DFT results

## Ba$_{6}$Cu$_{3}$Sn$_{3}$SbTe$_{16}$ (R3c)
DFT-HSE06 results
cell volume per atom: 37 Å^3/atom